Computed values

Compound; Space group; Case; Functional; Remark; Result
aluminum nitride; P63mc; decohesion at a (10-10) layer of interstitial hydrogen atoms, wurtzite, 12.95 H atoms/nm² (2 per primitive surface cell), charge-neutral supercell, cleaved across an interlayer spacing of 1.79 Å, both faces terminated by Al and N; PBEsol on rescaled r²SCAN geometries; "not checked against measurements; may depend on the slab's thickness; the guests' form in the crystal is probably only metastable"; "change in relaxed ideal work of fracture per H atom (energy at the new surface minus that in the bulk, negative if embrittling) -2.01 eV; relative change in relaxed cleavage energy compared with the pristine crystal -88.6 %; relaxed work of separation W_sep (both surfaces combined) 0.533 J/m²"
quartz (silica); P3221; vacancy–H defect pair (V_O–H_i), charge 0, spin 1/2, about C1 symmetry, nucleus: O with 2 Si at 1.61 Å, 3.85 Å from the atom with the most spin; r²SCAN on HSE06 geometries; this charge is never the stable one; "eQV_zz/h at the ¹⁷O nucleus -5.09 MHz; net spin within the atom's Voronoi cell 0.007 electrons"
reaction Cu(P(CH3)3)(acac)* + H* → Cu(P(CH3)3)* + Hacac* on Cu(111); -; Hacac: acetylacetone (enol), acac: acetylacetonate; harmonic transition-state theory on RPBE//rev-vdW-DF2; "the path may rise further; only an estimate, as no saddle converged"; "lg(k_f/s⁻¹) at 200 °C, site-normalised, unit coverages 4.9; lg(k_f/s⁻¹) at 300 °C, site-normalised, unit coverages 6.5; lg(k_f/s⁻¹) at 400 °C, site-normalised, unit coverages 7.6; log10 k_b (s⁻¹ per site, unit coverages) at 300 °C 3.1"
the reaction SiBr3* → SiBr2* + Br* on Si-terminated hexagonal MoSi2(10-11); -; -; optB88-vdW//rev-vdW-DF2; "not checked against measurements; the surface itself rearranges"; reaction energy E_rxn, non-interacting separate adsorbates -0.90 eV
aqueous cleavage of the Ga-O bond of Ga(OH)2(H2O)-OSn(OH)3 (a cluster model of an oxide of In, Ga, Zn or Sn, such as IGZO or ITO) by acid hydrolysis with H3O⁺; -; 3 additional explicit water molecules, 1 M etchant, hydrolysis; LC-ωPBE-D3(BJ)/SMD//B3LYP-D4; "this method missed its lab check; the change with temperature is unreliable; the metal has fewer neighbors than in many solids, so may react far more easily than its film; the metal may hold too few waters; ωB97M-V's barriers on metals are below measured ones; forms with a further bridge, which can be much lower, were left out"; "base-10 logarithm of the per-bond Eyring rate in s⁻¹ at 80 °C and an etchant concentration of 1 mol L⁻¹ 5.5; base-10 logarithm of the per-bond Eyring rate in s⁻¹ at 160 °C and an etchant concentration of 1 mol L⁻¹ 6.6"
dissociative electron ionisation of an isolated SiH2 molecule into SiH⁺, atomic hydrogen and 2 outgoing electrons; -; -; CCSD(T)//ωB97X-D3(BJ); not checked against measurements; minimum energy thermochemically required for the reaction at 0 K 11.16 eV
Ir(111) (clean surface); -; "N atom (bonded to 2 C and Ta; N-C 1.45 to 1.47 Å, N-Ta 2.06 Å) of intact adsorbed Ta(NMe2)5, surface coverage 0.98 nm⁻²"; r²SCAN on r²SCAN+rVV10 geometries; partly dissociated, with a bond stretched by over 18%; "ground-state Bader charge of N -1.18 e; final-state partial charge on N from Bader analysis, including the charge of the core hole -1.16 e; gain in QTAIM electron population of the adsorbate due to the core hole (exaggerates the charge transfer) 0.74"
V_O defect in the TiN(001)–m-ZrO2(010)–TiN(001) sandwich; -; at interface 1, 2.0 Å away from the last atomic plane of the electrode, bonded to 1×Ti and 2×Zr, 9.2×10¹³ cm⁻²; r²SCAN; "one site in one model; only its sign was checked against measurements"; electron barrier shift (positive for an increase in effective work function) -0.06 eV
α-aluminum oxide; R-3c; Nb at the Al position (NbAl), lowest-energy structure taken separately for each charge; HSE06; "the supercell may bias an open shell's anisotropy; not checked against measurements"; "algebraically smallest eigenvalue of P_ij, the elastic dipole tensor, in the 0 charge state (positive if the crystal expands) 15.2 eV; P_2 (q = 0), elastic dipole tensor eigenvalue with P_1 ≤ P_2 ≤ P_3 (positive for expansion) 17.8 eV; maximum eigenvalue of the elastic dipole tensor P_ij for q = 0 (positive = expansive) 17.8 eV"
the gas-phase dissociative electron attachment e⁻ + SnH2(CF3) → SnH2⁻ + CF3; -; -; B2GP-PLYP-D3(BJ)//ωB97X-D3(BJ); not checked against measurements; minimum energy thermochemically required for the reaction at 0 K 0.48 eV
interstitial-type O defect near the boundary of non-crystalline Al2O3 on non-crystalline InGaZn4O7; -; depth of 5.4 Å in amorphous Al2O3 from interface 2, 1 O neighbor(s) in charge state +2, 4 Al neighbor(s) in charge state -2; HSE06; "one site in one model; a metastable level; the glass itself may hold the carrier; the defect moves or rebonds away from this site; this method missed its lab check; includes rebonding"; ΔQ between the relaxed geometries of charge states +1 and 0 16.9 amu^½ Å
calcium interstitial in amorphous Si4O5N2; -; average of the lowest-energy sites of the cells; HSE06 on r²SCAN geometries; "not checked against measurements; a learned potential made the glass"; trap level E_t − E_v (2+/0) 2.70 eV
aqueous-phase In–O bond scission by HF2⁻ in the indium silicate model cluster [In(OH)3-OSi(OH)3]⁻; -; 3 additional explicit H₂O, etchant at 1 mol L⁻¹, path starting with binding of the new group at the metal center; ωB97M-V/SMD//B3LYP-D4; "this method missed its lab check; continuum solvation is poor at so high a charge; the metal has fewer neighbors than in many solids, so may react far more easily than its film; the metal may hold too few waters; ωB97M-V's barriers on metals are below measured ones; forms with a further bridge, which can be much lower, were left out"; "overall free-energy barrier ΔG‡ (25 °C, largest climb from the reactants or any earlier minimum) 26.5 kJ/mol; base-10 logarithm of the per-bond Eyring rate in s⁻¹ at 25 °C and an etchant concentration of 1 mol L⁻¹ 8.1"
cubic boron nitride; -; N monovacancy (VN), charge -1, atom: B with 3 N at 1.54 to 1.80 Å and 1 B at 2.01 Å, 1.5 Å from the defect; HSE06 ΔSCF on r²SCAN geometries; such values missed their lab check, which had only other elements; B 1s core-level shift relative to the perfect crystal -1.86 eV
trinickel silicide; Pm-3m; Ni self-interstitial (Ni_i); LAK + defect scattering theory; "not checked against measurements; may not be converged with the cell's size; a host atom left its site as it relaxed; another form has nearly the same energy"; residual resistivity increase per at.% of defects, dilute limit 46.8 μΩ cm per at.%
GaN; P63mc; Si on Ga's site at the perfect basal screw dislocation, Burgers vector 1/3⟨11-20⟩, line along ⟨11-20⟩, core structure: shuffle set, in the middle of a six-membered ring, one defect per 12.7 Å of line; r²SCAN; -; "Si nearest-neighbour distance at the dislocation core (q = +1) 1.75 Å; Löwdin charge on Si at the dislocation core in charge state +1 1.45 e; distance r from the core center, most stable site, charge state +1 4.0 Å; percentage excess in Voronoi volume, in the pristine core, at its preferred site in charge state +1 0.1 %"
V2B3; Cmcm; -; r²SCAN; not checked against measurements; "A_FS (sum of spin-up and spin-down) 30.2 Å⁻²; mean Fermi velocity v_F 4.39 ×10⁵ m/s; N(E_F) 0.393 states/(eV atom)"
Al(111) (clean surface); -; "In atom (in C2H6In; bonded to 2 C, and to 2 Al of the surface) of reacted InMe3 (split into C2H6In (on Al) and CH3 (on Al)), surface coverage 0.91 nm⁻²"; RPBE ΔSCF on r²SCAN+rVV10 geometries; "its lab check passed, but had no case like this; its calibration, in a metal, may not carry over; other products may be lower"; Fermi-referenced In 3d5/2 XPS binding energy calibrated to a single measured peak 443.81 eV
the product complex of the gas-phase ligand exchange MoF6 + Al(CH3)3 → Mo(CH3)F5 + Al(CH3)2F; -; singlet; r²SCAN-D4//ωB97X-D3(BJ); not checked against measurements; H − H(separated reactants) at 298 K -176.1 kJ/mol
single tin atom substituted into the rhodium lattice 4.0 Å beneath the (110) face; -; -; rev-vdW-DF2; "this method missed its lab check on pure metals; reference state: run without spin, though it may be magnetic"; energy change on moving the impurity to this site from an equivalent site 5.2 Å below the surface -0.09 eV
CH3CH* + O* -> CH3C* + OH* on W (110); -; -; harmonic transition-state theory on RPBE//rev-vdW-DF2; -; "lg(k_f/s⁻¹) at 200 °C, site-normalised, unit coverages 1.4; lg(k_f/s⁻¹) at 300 °C, site-normalised, unit coverages 3.5; lg(k_f/s⁻¹) at 400 °C, site-normalised, unit coverages 4.9; log10 k_b (s⁻¹ per site, unit coverages) at 300 °C 4.5"
Al3GaP4; P-43m; Mo at the Al position (MoAl), ordered alloy; HSE06; less sure for a partly filled d or f shell; "trap level E_t − E_v (+/0) 1.27 eV; trap depth E_c − E_t (+/0) 1.03 eV; trap level E_t − E_v (0/-) 2.02 eV; trap depth E_c − E_t (0/-) 0.28 eV"
Pca2_1 Hf0.5Zr0.5O2:(La,Ge) with 6.25% La and 3.12% Ge on the cation sublattice and 1.56% charge-compensating V_O on the O sublattice; -; stress-free, Zr15Hf14La2GeO63 SQS supercell, one configuration; r²SCAN+rVV10; -; "effective coordination number (ECN) of Ge 4.9; d_mean(Ge), bond length 1.863 Å; effective coordination number (ECN) of O 3.2; d_mean(O), bond length 2.127 Å"
amorphous InGaZnO4; -; "In atom (bonded to 5 O; 3.89 Å from the defect) at an O vacancy holding two H (charge +2; as one H on metal and a hydroxyl; the missing O was bonded to 1 Ga and 3 Zn; nearest metals Zn at 1.8 Å, Zn at 1.9 Å, Zn at 2.7 Å, Ga at 3.1 Å and In at 3.4 Å)"; r²SCAN; "not checked against measurements; a learned potential made the glass; without the cell's charged background, about 0.2 eV higher per unit of positive charge; with the core hole its sign may differ"; "ΔE_B(In 1s, initial state) with respect to the pristine-film In average 0.31 eV; defect-induced initial-state shift in the In 1s binding energy of the same atom 0.00 eV"